- RhY2SbO7 [Imma, #74]: HSE06 hybrid DFT calculated band-gap energy 2.75 eV